Crystal & Symmetry & Case & Method & Remark & Surface formation energy [J m⁻²] \\
\hline
(110)-oriented AuKC2 surface & P4/mmm & 9.0 Å thick & r2SCAN & - & 0.18 \\
(010)-oriented TlMgCsTe2 surface & C2/m & 9.4 Å thick & r2SCAN & doubtful: it includes the strain energy of another functional's geometry & 0.25 \\
Li2MgZnN2 & R3m & (11-20) surface, 3.5 Å film & PET-OMat-S (machine-learned potential) & - & 0.94 \\
(100)-oriented SnZr2 surface & Pnma & 11.8 Å thick & HSE06 & doubtful: it includes the strain energy of another functional's geometry & 1.75 \\
(110)-oriented ZnCuAs surface & F-43m & 4.1 Å thick & PBEsol & - & 0.66 \\
(10-10)-oriented MnBaP2Se8 surface & P-3 & 5.3 Å thick & PBEsol & - & 0.34 \\
(100)-oriented SnAg2BeSe4 surface & I-4 & 11.8 Å thick & PBEsol & - & 0.65 \\
(010)-oriented Rh6MnCr5 surface & Cmmm & 16.9 Å thick & PBEsol & not the ground state; doubtful & 2.94 \\
(10-11)-oriented Zn2MgN2 surface & P-3m1 & 12.8 Å thick & PBEsol & - & 1.10 \\
(100)-oriented La3GeS2 surface & Immm & 8.5 Å thick & PBEsol & - & 1.17 \\
(110)-oriented TiWO4 surface & I41md & 9.5 Å thick & HSE06 & doubtful: it includes the strain energy of another functional's geometry & 0.68 \\
(0001)-oriented Sn3Pd2 surface & P63/mmc & 6.5 Å thick & HISS & doubtful: it includes the strain energy of another functional's geometry & 0.89 \\
ZrNiGe & P63mc & (10-10) surface, 10.6 Å film & HSEsol & doubtful: it includes the strain energy of another functional's geometry & 2.59 \\
(100)-oriented Al4CoSc2Ge2 surface & I4/mmm & 8.0 Å thick & LDA & doubtful: it includes the strain energy of another functional's geometry & 1.67 \\
(11-20)-oriented Zn2TlCsSb2 surface & P-3m1 & 6.8 Å thick & vdW-DF3-opt1 & doubtful: it includes the strain energy of another functional's geometry & 0.44 \\
(010)-oriented Rh3Ta2 surface & Fdd2 & 13.1 Å thick & LDA & doubtful: it includes the strain energy of another functional's geometry & 3.36 \\